Simulation summary

We ran r2SCAN meta-GGA on CaMgIn (space group I4/mmm) and found that its states at the Fermi level is 0.56 per eV per atom. We ran r2SCAN+rVV10 on C22H16F6N4O8S2U (space group P-1) and found that its distance to the next valence band is 0.23 eV. We ran r2SCAN meta-GGA on NaLiGd2F8 (space group Cmcm) and found that its Curie Weiss temperature is -0.74 K. We ran r2SCAN+rVV10 on AgInAs$_{2}$Se$_{6}$ (space group P-31c) and found that its mean Bader basin volume (Ag) is 20.0 Å³, its mean Bader basin volume (In) is 17.2 Å³, its mean Bader basin volume (As) is 18.1 Å³ and its mean Bader basin volume (Se) is 30.3 Å³. When Rb3AuH6 (space group I4/mmm) is calculated with r2SCAN meta-GGA, the mean electron effective mass is 0.39 electron masses. When SrCo$_{2}$In$_{5}$ (space group Immm) is calculated with r2SCAN meta-GGA, the elastic constant (C44) is 32.0 GPa, the elastic constant (C55) is 35.1 GPa and the elastic constant (C66) is 44.0 GPa. We ran r2SCAN+U on Na$_{3}$Cr$_{4}$F$_{12}$ (space group R-3) and found that its electron density of states mass is 4.8 m_e, its effective density of conduction states at 300 K is 2.7e+20 per cm³, its distance to the next conduction band of its spin is 0.00 eV, its distance to the conduction bottom of the other spin is 1.42 eV, its hole mass is 3.9 m_e and its hole density of states mass is 5.2 m_e. We ran r2SCAN meta-GGA on CaRh$_{2}$ (space group P6$_{3}$/mmc) and found that its unscreened plasma energy of free electrons is 4.44 eV, its least unscreened plasma energy over polarisations is 3.51 eV, its lowest plasmon is 9.82 eV, its plasmonic quality −ε1/ε2 at 633 nm is 0.28, its sunlight absorbed by an opaque piece is 35 % and its daylight through a 10 nm film is 22 %. When TbIr2Si2 (space group I4/mmm) is calculated with r2SCAN meta-GGA, the permittivity at 633 nm (ε1) is 3.3 and the permittivity at 633 nm (ε2) is 15. When SrAl$_{2}$Se$_{4}$ (space group Cccm) is calculated with GW (G0W0 from r2SCAN), the theoretical band gap is 4.79 eV. We ran r2SCAN meta-GGA on Na2AgNbSe4 (space group I-42m) and found that its electrons per atom (filled shells, Ag 4d) is 9.8, its band centre from the valence band top (filled shells, Ag 4d) is -3.49 eV, its electrons per atom (filled shells, Nb 4d) is 3.9, its electrons per atom (filled shells, Se 4p) is 4.7 and its band centre from the valence band top (filled shells, Se 4p) is -2.39 eV. We ran r2SCAN meta-GGA on LaYPt$_{4}$In$_{2}$ (space group P-6m2) and found that its electrons per atom (filled shells, Pt 5d) is 9.0, its band centre from the Fermi level (filled shells, Pt 5d) is -3.16 eV, its electrons per atom (filled shells, In 5s) is 1.2, its band centre from the Fermi level (filled shells, In 5s) is -6.25 eV, its electrons per atom (filled shells, In 5p) is 2.1 and its band centre from the Fermi level (filled shells, In 5p) is -3.43 eV. When LaPdGa$_{2}$Al (space group I-4m2) is calculated with r2SCAN meta-GGA, the electrons per atom (filled shells, Ga 4s) is 1.0, the band centre from the Fermi level (filled shells, Ga 4s) is -6.83 eV, the electrons per atom (filled shells, Ga 4p) is 2.3, the band centre from the Fermi level (filled shells, Ga 4p) is -2.66 eV, the electrons per atom (filled shells, Al 3p) is 2.1 and the band centre from the Fermi level (filled shells, Al 3p) is -3.40 eV. When Y$_{2}$FeAlC (space group P4/mmm) is calculated with r2SCAN meta-GGA, the interband ε2 (3 eV) is 13 and the interband ε2 (5 eV) is 4.9. When Y$_{6}$MgIn$_{3}$ (space group P2$_{1}$/m) is calculated with r2SCAN meta-GGA, the theoretical band gap is 0.00 eV. When Cs$_{3}$Mo$_{2}$I$_{9}$ (space group P6$_{3}$/mmc) is calculated with r2SCAN+U+rVV10, the mean Bader charge (Cs) is 0.84 e, the mean Bader charge (Mo) is 1.23 e and the mean Bader charge (I) is -0.55 e. When Sr$_{4}$N$_{2}$AtBr (space group R-3m) is calculated with HSE06 hybrid DFT, the theoretical band gap is 2.68 eV. We ran r2SCAN meta-GGA on LaAgSn (space group P-6m2) and found that its mean Bader basin volume (La) is 24.2 Å³, its mean Bader basin volume (Ag) is 25.6 Å³ and its mean Bader basin volume (Sn) is 30.6 Å³. We ran r2SCAN + SOC on C$_{20}$H$_{12}$Cl$_{2}$N$_{2}$Pd (space group P-1) and found that its valence spin splitting is 0.00 meV, its valence spin splitting coefficient α is 0.00 eV Å, its conduction spin splitting is 0.00 meV and its conduction spin splitting coefficient α is 0.00 eV Å. We ran r2SCAN meta-GGA on Ca$_{3}$Pd$_{8}$Zn (space group R3m) and found that its states at the Fermi level per eV per atom of its element (Ca 3d) is 0.28, its states at the Fermi level per eV per atom of its element (Pd 4d) is 0.57 and its states at the Fermi level per eV per atom of its element (Zn 3d) is 0.004. We ran r2SCAN meta-GGA on LaYPdAu (space group Amm2) and found that its states at the Fermi level is 0.64 per eV per atom. We ran r2SCAN+rVV10 on Tl2GaBr3 (space group Immm) and found that its field gradient Vzz (Tl) is 1.96 ×10²¹ V/m², its field gradient's asymmetry (Tl) is 0.46, its field gradient Vzz (Ga) is 1.29 ×10²¹ V/m², its field gradient's asymmetry (Ga) is 0.40, its quadrupole coupling size (Ga) is 5.31 MHz and its highest NQR line (Ga) is 2.73 MHz. We ran r2SCAN meta-GGA on CuAu3In (space group Pmmn) and found that its plasma frequency is 5.90 eV, its rms Fermi velocity is 8.40 ×10⁵ m/s, its resistivity times mean free path is 12.9 ×10⁻¹⁶ Ω m², its lowest plasma frequency is 5.34 eV, its highest plasma frequency is 6.24 eV and its resistivity times mean free path along best axis is 12.1 ×10⁻¹⁶ Ω m². We ran r2SCAN+U on CaBi$_{2}$FeO$_{6}$ (space group R3) and found that its bulk modulus is 112 GPa.